the reaction SiH3CH3* → SiH2CH3* + H* on Si-terminated TaSi2(10-12) precovered with 7.9 Br per nm² (1.53 nm² cell) was studied in rev-vdW-DF2 (remark: this method missed its lab check on clean surfaces' barriers; the layer has a lower arrangement that the search missed; the surface itself rearranges; the layer rearranges into a higher form than its reference, and a lower one may exist; may include a further rebuilding of the surface; only an estimate, as no saddle converged), where its energy of the transition state relative to the gas-phase reactant equals 0.99 eV and its energy of the transition state less that on the clean surface, both relative to the gas equals 1.76 eV. the aqueous Si-Si bond oxidation reaction Si(SiH3)F2-SiH3 + H2O2 (cluster model of silicon) (oxidation in a single concerted step, etchant 1 M, no additional explicit water) was studied in ωB97M-V/C-PCM//B3LYP-D4 (remark: this method missed its lab check; the change with temperature is unreliable; a closed shell was kept, though an open one is lower; probably too high, as this functional overestimates saddles with a long O-O bond), where its log10 of the Eyring rate per bond in s⁻¹ (80 °C, 1 mol/L of etchant) equals -8.7. interstitial oxygen near the interface between amorphous ZrO2 and the underlying amorphous Al2O3 (depth 5.3 Å in amorphous ZrO2 measured from interface 1, bonds to 1 O and 2 Zr in the +2 charge state and to 3 Zr in the -2 state) was studied in HSE06 (remark: one site in one model; a metastable level; the glass itself may hold the carrier; not converged with the cell's size; its depth differs with its charge; this method missed its lab check), where its transition level above valence band of amorphous ZrO2 (-1/-2) equals 0.92 eV, its transition level below conduction band of amorphous ZrO2 (-1/-2) equals 4.15 eV, its transition level above valence band of amorphous Al2O3 (-1/-2) equals 0.94 eV and its transition level below conduction band of amorphous Al2O3 (-1/-2) equals 4.50 eV. the reaction Cu(hfac)(cod)(g) + 11/4 O2(g) → Cu(s) + cod(g) + 5/4 CF4(g) + 15/4 CO2(g) + HF(g) (cod: 1,5-cyclooctadiene, hfac: hexafluoroacetylacetonate) was studied in ωB97M(2) with measured sublimation enthalpies (remark: the same calculation in ωB97M-V missed its lab check), where its reaction enthalpy at 298 K equals -12.97 eV. the gas-phase dissociative ionization e⁻ + SiMe3(hfac) → SiMe3⁺ + hfac + 2 e⁻ (hfac: hexafluoroacetylacetonato) was studied in r2SCAN-D4//ωB97X-D3(BJ) (remark: not checked against measurements), where its thermochemical threshold energy at 0 K equals 10.65 eV. Within r2SCAN, Sb in place of Si at the MoSi2(110) (tetragonal) / TaN(0001) (WC-type, N-terminated) coincidence interface (A = 0.71 nm² per solute, coincidence lattice of 4:9 surface meshes, azimuthal rotation 0.1°, TaN strained by 2.8% and 2.5%) (remark: not checked against measurements; an idealized interface, with no sites tried inside the TaN; the host has moments that may be an artifact; the fracture surfaces are metastable) is found to have a free-surface segregation energy from a substitutional site in bulk MoSi2 (negative if bound) (solute on the TaN fracture surface) of -2.78 eV. Within ωB97M-V//ωB97X-D3(BJ), the gas-phase silylation MoHCp(CO)3 + Si2H6 → Mo(SiH3)Cp(CO)3 + SiH4 (remark: not checked against measurements) is found to have an activation enthalpy at 298 K (from separated reactants, singlet path) of 273.1 kJ/mol. Within ωB97X-V, the transition state (TS) of the gas-phase silylation Mo(N(CH3)2)4 + Si2H6 → Mo(N(CH3)2)3(SiH3) + SiH3N(CH3)2 (on the triplet potential energy surface) is found to have a magnitude of the imaginary frequency of 302 cm-1, a Mo-Si distance (additional bond between the two reactants) of 3.16 Å, a Mo-Si Mayer bond order (additional bond between the two reactants) of 0.17, a total Hirshfeld charge on the first reactant's atoms of 0.26 e and a net spin population on the first reactant's atoms of 1.93. tantalum(IV) carbide in Fm-3m was studied in RPBE on rescaled r2SCAN geometries (remark: not checked against measurements), where its bulk ballistic conductance per area at 300 K (along [100]) equals 0.929 ×10¹⁵ S/m². Within HSE06 ΔSCF on r2SCAN+rVV10 geometries, a Si atom (bonded to H and 3 Cl, and to N of the surface) of intact adsorbed SiHCl3 on AlN(10-10) (clean surface) (adsorbed at a surface density of 1.08 × 10¹⁴ per cm²) (remark: its lab check passed, but had no case like this; partly dissociated, with a bond stretched by over 18%; at best metastable, as a reacted form is lower) is found to have a core-level Si 2p3/2 binding energy (from the vacuum level of the adsorbate-free surface, calibrated to one measured line) of 108.06 eV. The reaction Si-CH3 + HBr → Si-Br + CH4 of one molecule with one Si-CH3 bond in porous organosilicate glass (SiCOH) with two methyl groups to three Si (modelled as Si27C18O45H54) (at one 1.84 Å bond picked as typical, with the attacked Si bonded to 3 O and 1 C, and the leaving C to 3 H and 1 Si at angles of 110°, 111° and 112° to the bond) was studied in rev-vdW-DF2 on r2SCAN+rVV10 geometries (remark: not checked against measurements; the glass is a bond-switching model), where its energy of the molecule beside the bond before it reacts (relative to the free gas and the empty glass) equals -0.39 eV. AlCl3* on Al-terminated θ-CuAl2(001) with 2.2 hfac/nm² (1.83 nm² cell, hfac: hexafluoroacetylacetonate) was studied in optB88-vdW//rev-vdW-DF2 (remark: the same calculation in rev-vdW-DF2 missed its lab check on clean surfaces; the layer rearranges into a lower form than its reference; the search may have missed a lower arrangement of the layer), where its adsorption energy (negative if bound) equals -1.38 eV. Within r2SCAN, the (10-10) surface of silicon(IV) oxide in P3_121 (α-quartz structure, 17.0 Å slab, a corrugated cut whose sides interlock by 1.15 Å, with O outermost on both sides, reconstructed in a cell of 7.31 × 7.31 Å at 96°, on one of the slab's two faces, for the outermost O atom) (remark: the slab may have begun to change phase, so it may depend on the thickness; may depend on the slab's thickness) is found to have a Bader charge (the lower of its 2 distinct values) of -1.62 e, a Bader charge (the higher of its 2 distinct values) of -1.60 e, a shortest O-Si distance (the lower of its 2 distinct values) of 1.633 Å and a shortest O-Si distance (the higher of its 2 distinct values) of 1.67 Å. Al on B's site next to Si on B's site in h-BN in P63/mmc (at the measured lattice, charge +1, atom: N with 1 B at 1.41 Å, 1 Si at 1.63 Å and 1 Al at 1.77 Å, 1.6 Å from the defect) was studied in PBEsol ΔSCF on r2SCAN geometries (remark: such values missed their lab check), where its core-level N 1s binding-energy shift (relative to the perfect crystal) equals -0.33 eV. Ir diffusion via vacancies in nickel disilicide in Fm-3m (Ir substituting for Si together with an Si vacancy as the initial state, whose lowest-energy solute-vacancy complex places Ir on an Ni site) was studied in r2SCAN (remark: this method missed its lab check; may not be converged with the cell's size; an upper bound), where its activation energy of diffusion at a fixed vacancy concentration equals 1.63 eV. The reaction HF(g) → HF(surface, split or whole) on hydroxylated m-ZrO2(001) (7.5 bridging OH/nm²) after adsorption of 5.6 HF/nm² (cell area 1.07 nm²) was studied in rev-vdW-DF2//r2SCAN+rVV10 (remark: not checked against measurements; a lower structure may exist; a rebuilt layer, which a real surface needn't reach), where its mean reaction energy (from zero up to this coverage) equals -1.34 eV and its mean reaction energy (from 3.7 per nm² up to this coverage) equals -1.39 eV. An O atom (bonded to 2 In and 1 Zn at 1.89 to 2.15 Å) in amorphous In-Zn-O with In:Zn = 5:1 (melt-quench model no. 7, without defects) was studied in HSE06 on r2SCAN geometries (remark: such values missed their lab check; a learned potential made the glass), where its quadrupole coupling C_Q of ¹⁷O equals 5.69 MHz. Within HSE06 on r2SCAN geometries, a Ga atom (neighbours O at 1.80, 1.86, 1.86 and 1.87 Å; nearest metal Ga at 3.11 Å; 2.56 Å from the defect) at an O vacancy (charge +2; the missing O was bonded to 1 In and 2 Ga; nearest metals Ga at 2.6 Å, In at 2.6 Å, Ga at 2.8 Å, Ga at 3.0 Å and Ga at 3.2 Å) in amorphous indium gallium zinc oxide with an atomic ratio of In:Ga:Zn = 1:4:1 (remark: such values missed their lab check; a learned potential made the glass) is found to have a quadrupole coupling C_Q of ⁷¹Ga of -12.7 MHz and a field-gradient asymmetry η of 0.28. Within ωB97M-V//ωB97X-D3(BJ), the gas-phase reaction between NbF5 and GeH3 yielding NbF4 and GeH3F by abstraction (remark: this method missed its lab check on activation energies) is found to have an activation enthalpy at 298 K (from separated reactants, doublet path) of 13.0 kJ/mol. the gas-phase dissociative electron attachment e⁻ + Te(OH)(OtBu) → Te(OH)⁻ + OtBu was studied in ωB97M-V//ωB97X-D3(BJ) (remark: not checked against measurements), where its thermochemical threshold energy at 0 K equals 0.64 eV. Within r2SCAN, a Mg atom occupying a Si lattice site adjacent to F in an interstitial position in 4H-carborundum in P6_3mc (at a cubic (k) Si lattice site, total spin moment 2 μB in the +1 charge state and 1 μB in the 0 charge state) (remark: the spin is unsure) is found to have a mass-weighted displacement ΔQ between the charge states (+1/0) of 1.85 amu^½ Å and a largest displacement of an atom between the charge states (+1/0) of 0.37 Å. The ligand transfer F* + SiCl(CH3)3 → Cl* + SiF(CH3)3, which hands Cl to a top In atom (originally bonded to 6 F) on InF3 (01-12) (cell area 1.17 nm²) was studied in HSE06-D3(BJ)//r2SCAN+rVV10 (remark: r2SCAN+rVV10 missed its lab check on barriers; a more strongly bound state lies off this path), where its overall barrier (largest rise from any state to a later one, desorption included) equals 0.57 eV. the surface reaction CH3CH(CH3)NCHCHNC(CH3)CH3* + O* ⟶ CH3CH(CH3)NCHCNC(CH3)CH3* + OH* on the Ni(111) slab was studied in RPBE//rev-vdW-DF2, where its activation barrier from the separately adsorbed reactants equals 1.01 eV. Interstitial O in HfB2 in P6/mmm (most stable site, O next to 1 B) was studied in r2SCAN (remark: rough, from a coarse k-mesh), where its relaxation volume equals 11.5 Å³.